Computed values

| crystal | space group | system | theory | remark | result |
|---|---|---|---|---|---|
| rhombohedral LaCuO$_{3}$ | - | Ca at the La position, site fraction 1/8 | r2SCAN+SOC | - | density of states within about 0.4 eV of the Fermi level 0.222 states/eV per atom |
| δ-HfN | - | Ce at the Hf position, site fraction 1/16 | PBEsol+SOC | - | density of states within about 0.4 eV of the Fermi level 0.341 states/eV per atom |
| Ag2SnAsSe4 | P1 | neutral As vacancy, 32-atom cell | DFT (r2SCAN) | doubtful: the cells may differ in a second way, such as a distortion that only some of them made, so their differences needn't come from the stated change | density of states within about 0.4 eV of the Fermi level 0.298 states/eV per atom |
| RuSn8 | P-62m | - | hybrid DFT (HSE06) | - | density of states within about 0.4 eV of the Fermi level 0.465 states/eV per atom |
| AgGa$_{6}$Sn | P4/mmm, No. 123 | - | DFT (r2SCAN) | - | density of states within about 0.4 eV of the Fermi level 0.373 states/eV per atom |
| Ta$_{2}$Si | I4/mcm, No. 140 | W at the Si position, site fraction 1/8 | DFT (r2SCAN) | - | density of states within about 0.4 eV of the Fermi level 0.645 states/eV per atom |
| CeCuOS | P4/nmm, No. 129 | - | rev-vdW-DF2+SOC | - | density of states within about 0.4 eV of the Fermi level 1.431 states/eV per atom; largest spin moment on one atom 0.835 μB; largest orbital moment on one atom, in size 0.756 μB |
| MnAu7 | I4/mmm | neutral Mn interstitial, 32-atom cell | hybrid DFT (HSE06) | - | density of states within about 0.4 eV of the Fermi level 0.254 states/eV per atom; spin polarisation near the Fermi level -2.22 %; net spin moment of the cell 4.38 μB; largest spin moment on one atom 4.480 μB |
| WPd$_{6}$Zn | P4/mmm, No. 123 | neutral vacancy on the Pd sublattice (next to 8 Pd, 2 W and 2 Zn), 32-site supercell | HISS | - | density of states within about 0.4 eV of the Fermi level 0.265 states/eV per atom |
| HfZr$_{5}$C$_{5}$ | P$\bar{1}$, No. 2 | neutral vacancy on the Zr sublattice (site 1 of 3), 33-site supercell | DFT (r2SCAN) | - | density of states within about 0.4 eV of the Fermi level 0.309 states/eV per atom |
| RuNi$_{3}$Al$_{4}$ | P4/mmm, No. 123 | - | AM05 | - | density of states within about 0.4 eV of the Fermi level 0.446 states/eV per atom |
| Ba$_{5}$InAl$_{5}$ | P$\bar{6}$m2, No. 187 | neutral C in an interstitial position, 33-site supercell | DFT-LDA | - | density of states within about 0.4 eV of the Fermi level 0.661 states/eV per atom |
| TiIr$_{2}$Co$_{3}$Al$_{2}$ | P$\bar{4}$m2, No. 115 | - | DFT (PBEsol) | - | density of states within about 0.4 eV of the Fermi level 0.750 states/eV per atom; spin polarisation near the Fermi level -42.72 %; largest spin moment on one atom 1.472 μB |
| SrNi$_{4}$SbAs$_{2}$ | P4/mmm, No. 123 | neutral antisite As on the Ni sublattice, 32-site supercell | DFT (r2SCAN) | - | density of states within about 0.4 eV of the Fermi level 0.570 states/eV per atom |
| Mg8ScPt6 | R-3 | neutral C interstitial, 30-atom cell | DFT (r2SCAN) | - | density of states within about 0.4 eV of the Fermi level 0.367 states/eV per atom |
| V$_{3}$Ga$_{2}$N | P4$_{1}$32, No. 213 | B at the N position, site fraction 1/4 | AM05 | - | density of states within about 0.4 eV of the Fermi level 0.605 states/eV per atom |
| Ta$_{2}$Mo$_{3}$ | I4/mmm, No. 139 | - | AM05 | - | density of states within about 0.4 eV of the Fermi level 0.559 states/eV per atom |
| BaAlP2O8 | P-3m1 | - | rev-vdW-DF2 | - | density of states within about 0.4 eV of the Fermi level 0.505 states/eV per atom |
| CaPb3Cu4As4F4 | I4mm | - | DFT-LDA | - | density of states within about 0.4 eV of the Fermi level 0.356 states/eV per atom |
| SrAgGe3 | I4mm | - | revTPSS | - | density of states within about 0.4 eV of the Fermi level 0.302 states/eV per atom |
| B6Fe2U | Immm, orthorhombic | Ni-on-Fe substitution, with 16.7% nickel | DFT (PBEsol) | - | density of states within about 0.4 eV of the Fermi level 0.756 states/eV per atom; spin polarisation near the Fermi level 14.61 %; net spin moment of the cell 2.547 μB; largest spin moment on one atom 0.653 μB |
| Ruddlesden-Popper Sr3Fe2O6 | I4/mmm | Mn substituting for Fe, 1 in 8 | DFT (r2SCAN) | not the ground state | density of states within about 0.4 eV of the Fermi level 0.120 states/eV per atom; spin polarisation near the Fermi level -60.80 %; net spin moment of the cell 38.24 μB; largest spin moment on one atom 3.830 μB |
| LaFeCoB2 | I-4m2 | neutral Fe vacancy, 25-atom cell | DFT (r2SCAN) | - | density of states within about 0.4 eV of the Fermi level 0.565 states/eV per atom |
| La2PdGe2 | C2/m | - | r2SCAN+SOC | - | density of states within about 0.4 eV of the Fermi level 0.536 states/eV per atom |